{"compound": "Zn2SiF8", "space_group": "C2/m, No. 12", "system": "substitutional Cl impurity at the F site (Cl_F) (2-fold site), substituted fraction x = 1/24", "method": "HSE06", "remark": "doubtful: it includes the strain energy of another functional's geometry", "substitution energy E_sub [eV]": 2.49}
{"compound": "Ba2Ag4SnGe3", "space_group": "P-4m2", "method": "r2SCAN+SOC", "density of states N(E) averaged over approximately EF ± 0.4 eV [states/eV per atom]": 0.481}
{"compound": "AlN", "space_group": "P42/mnm", "system": "(110) surface, 13.1 Å film", "method": "AM05", "ionization potential [eV]": 5.64, "expt.": "AlN (P63mc): ionisation energy = 9.5 eV (air-exposed epitaxial film, unchanged after sputter and anneal, synchrotron ARUPS)"}
{"compound": "LiYI4 (lithium yttrium iodide)", "space_group": "P2/m, No. 10", "system": "isolated sheet, 2 ML", "method": "rev-vdW-DF2", "CBM depth below vacuum [eV]": 4.29}
{"compound": "Y2PtTe (yttrium platinum telluride)", "system": "film with its surfaces parallel to the (11-20) planes, with a thickness of about 12 Å, orientation given in the ordered crystal's own axes", "method": "r2SCAN", "work function [eV]": 3.36}
{"compound": "YVO4 (yttrium vanadium oxide)", "space_group": "I41/amd, No. 141", "system": "substitutional Ca impurity at the vanadium site (Ca_V), substituted fraction x = 1/6", "method": "BEEF-vdW", "total spin magnetic moment of the cell [Bohr magnetons]": 1, "maximum local spin moment [Bohr magnetons]": 0.594}
{"compound": "AuGaSe2 (gold gallium selenide)", "space_group": "I-42m, No. 121", "system": "(101)-oriented surface, 5.1 Å thin film", "method": "HSE06", "⟨dNN⟩ [Å]": 2.362, "z_max − z_min of the slab's atomic positions [Å]": 4.363, "shortest interatomic distance [Å]": 2.289}
{"compound": "Ga2Al4As3Sb3", "space_group": "P3m1", "system": "neutral Ga-on-As antisite (next to 1 Al and 3 Ga), 48-atom cell", "method": "r2SCAN+D4", "remark": "doubtful: the moment doesn't fit the electron count, so bands are partly filled on this k-mesh", "total spin magnetic moment of the cell [Bohr magnetons]": 1.6, "maximum local spin moment [Bohr magnetons]": 0.258}
{"compound": "In-Ga-Sn compound In12GaSn3", "space_group": "P4/mmm, No. 123", "method": "mBEEF", "remark": "doubtful", "density of states N(E) averaged over approximately EF ± 0.4 eV [states/eV per atom]": 0.489}
{"compound": "TiTaO4", "space_group": "P21/c", "system": "(010) surface, 9.4 Å film", "method": "HSE06", "remark": "doubtful: it includes the strain energy of another functional's geometry", "surface energy per unit area [J m-2]": 1.12}
{"compound": "TiCrIr6", "space_group": "P-6m2", "system": "neutral Cr-on-Ir antisite (site 1 of 2), 24-atom cell", "method": "r2SCAN", "spin polarization near EF [%]": 14.09, "maximum local spin moment [Bohr magnetons]": 2.509}
{"compound": "ZrRuSi (zirconium ruthenium silicide)", "space_group": "P21/m, No. 11", "method": "PBEsol", "remark": "doubtful: it relaxed to a cell whose proportions differ from the given one's by over 8%", "density of states N(E) averaged over approximately EF ± 0.4 eV [states/eV per atom]": 0.533}